Calculated properties

With hybrid DFT (HSE06), we obtain for vanadium at an interstitial site in diamond cubic Si (space group Fd-3m) (charge +1, spin 2, about D2d symmetry, nucleus: Si with 4 Si at 2.33 to 2.35 Å, 4.81 Å from the atom with the most spin, mean of 4 alike) (remark: the ground state is unsure) a spin density integrated over the atom's Voronoi cell of 0.013 electrons, an atomic s spin population ρ_s (PAW sphere) of 0.002 electrons, an atomic p spin population ρ_p (PAW sphere) of -0.001 electrons and a d-projected spin magnetization within the atom's PAW sphere of 0.002 electrons.

Calculations on a vacancy of C in 3C-SiC (space group F-43m) (3C polytype, charge +1, spin 1/2, about Cs symmetry, nucleus: Si with 4 C at 1.87 to 1.88 Å, 4.5 Å from the atom with the most spin, mean of 4 alike) with DD-PBE0 on HSE06 geometries yield a spin density integrated over the atom's Voronoi cell of 0.004 electrons.

With PBEsol on HSE06 geometries, we obtain for the H_i-H_i associate in monoclinic HfO2 (charge +1, spin 1/2, about C1 symmetry, nucleus: Hf with 7 O at 2.05 to 2.26 Å, 5.64 Å from the atom with the most spin) (remark: this charge is never the stable one) a spin density integrated over the atom's Voronoi cell of 0.012 electrons.